Simulation summary

BaCuF8Zn2 (#2) / r²SCAN shifted to the HSE06 gap / index of refraction at 589 nm along a principal axis tilted 32° from a 1.44 / refractive index for 589 nm light polarised at an angle of 38° to the b-axis 1.47 / RI at 589 nm (12° from the c axis) 1.49
O25PTa9 (#82) / r²SCAN shifted to the HSE06 gap / real part of the refractive index at 589 nm with the electric field perpendicular to c 2.11 / refractive index along the c axis at 589 nm 2.05
K2O4PdRb2 (#12) / r²SCAN shifted to the HSE06 gap / index of refraction at 589 nm along a principal axis tilted 31° from a 1.48 / refractive index for 589 nm light polarised at an angle of 42° to the b-axis 2.58 / refractive index for 589 nm light polarised at an angle of 49° to the b-axis 3.33
Br8HgLi3Na3 (#166) / r²SCAN+rVV10 shifted to the HSE06 gap / real part of the refractive index at 589 nm with the electric field perpendicular to c 1.92 / refractive index along the c axis at 589 nm 1.89
AgBi2CuO2S2 (#115) / r²SCAN shifted to the HSE06 gap / real part of the refractive index at 589 nm with the electric field perpendicular to c 3.38 / refractive index along the c axis at 589 nm 3.29
magnesium hafnate (#63) / r²SCAN shifted to the HSE06 gap / index of refraction along a at a wavelength of 589 nm 2.01 / refractive index at 589 nm for light polarized along b 1.99 / refractive index along the c axis at 589 nm 1.96
CeCu2LaO2Te2 (#99) / r²SCAN shifted to the HSE06 gap / real part of the refractive index at 589 nm with the electric field perpendicular to c 2.86 / refractive index along the c axis at 589 nm 2.82
AcAlLi2O4 (#121) / r²SCAN shifted to the HSE06 gap + spin-orbit coupling / real part of the refractive index at 589 nm with the electric field perpendicular to c 1.82 / refractive index along the c axis at 589 nm 1.85
Bi(AsF6)F2 (P21/m) / r²SCAN shifted to the HSE06 gap + spin-orbit coupling / RI at 589 nm (21° from the c axis) 1.60 / index of refraction at 589 nm along a principal axis tilted 40° from a 1.61 / refractive index at 589 nm for light polarized along b 1.64
CdK2N12 (#12) / r²SCAN shifted to the HSE06 gap / RI at 589 nm (32° from the c axis) 1.48 / refractive index at 589 nm for light polarized along b 1.50 / index of refraction at 589 nm along a principal axis tilted 35° from a 2.42
BrCs2I5Re (#107) / r²SCAN+rVV10 shifted to the HSE06 gap / real part of the refractive index at 589 nm with the electric field perpendicular to c 2.48 / refractive index along the c axis at 589 nm 2.37
Cl4LiNa2Tl (#63) / r²SCAN shifted to the HSE06 gap + spin-orbit coupling / index of refraction along a at a wavelength of 589 nm 1.80 / refractive index at 589 nm for light polarized along b 1.81 / refractive index along the c axis at 589 nm 1.79
BiBr2SbSr4 (#10) / r²SCAN shifted to the HSE06 gap + spin-orbit coupling / refractive index along the c axis at 589 nm 2.76 / refractive index at 589 nm for light polarized along b 2.79 / refractive index at 589 nm normal to the bc plane 2.98
BaBe2H8K2 (#166) / r²SCAN shifted to the HSE06 gap / real part of the refractive index at 589 nm with the electric field perpendicular to c 1.78 / refractive index along the c axis at 589 nm 1.76
BaCuSe2TeY (#63) / r²SCAN+rVV10 shifted to the HSE06 gap / index of refraction along a at a wavelength of 589 nm 2.89 / refractive index at 589 nm for light polarized along b 2.79 / refractive index along the c axis at 589 nm 2.92
Fe3S2Se4 (#6) / r²SCAN shifted to the HSE06 gap / refractive index at 589 nm for light polarized along b 4.62 / RI at 589 nm (39° from the c axis) 5.12 / index of refraction at 589 nm along a principal axis tilted 30° from a 5.88
CdK2Pb (#63) / r²SCAN shifted to the HSE06 gap + spin-orbit coupling / index of refraction along a at a wavelength of 589 nm 2.26 / refractive index at 589 nm for light polarized along b 3.56 / refractive index along the c axis at 589 nm 3.43
RbBeSnCl5 (C2/c) / r²SCAN+rVV10 shifted to the HSE06 gap / index of refraction at 589 nm along a principal axis tilted 38° from a 1.87 / refractive index at 589 nm for light polarized along b 1.89 / RI at 589 nm (12° from the c axis) 1.91
Cs5N2I4 (P2/m) / r²SCAN+rVV10 shifted to the HSE06 gap / refractive index at 589 nm for light polarized along b 1.74 / index of refraction at 589 nm along a principal axis tilted 16° from a 1.83 / RI at 589 nm (15° from the c axis) 1.85
FRbS2Th (#11) / r²SCAN+rVV10 shifted to the HSE06 gap / index of refraction along a at a wavelength of 589 nm 1.92 / refractive index n for 589 nm light polarised normal to (001) 2.07 / refractive index at 589 nm for light polarized along b 2.22
K2MgO12Pu3 (#2) / r²SCAN shifted to the HSE06 gap / refractive index for 589 nm light polarised at an angle of 34° to the b-axis 2.06 / RI at 589 nm (53° from the c axis) 2.18 / index of refraction at 589 nm along a principal axis tilted 47° from a 2.31
Al2La4O9 (#14) / r²SCAN shifted to the HSE06 gap / refractive index along the c axis at 589 nm 1.88 / refractive index at 589 nm for light polarized along b 1.88 / refractive index at 589 nm normal to the bc plane 1.89
beta-silver bismuth selenide / r²SCAN shifted to the HSE06 gap + spin-orbit coupling / real part of the refractive index at 589 nm with the electric field perpendicular to c 5.86 / refractive index along the c axis at 589 nm 6.26
C7H8ClCuN3O2 (#2) / r²SCAN+rVV10 shifted to the HSE06 gap / refractive index at 589 nm nearly normal to the bc plane 1.60 / RI at 589 nm (34° from the c axis) 1.84 / refractive index for 589 nm light polarised at an angle of 55° to the b-axis 2.03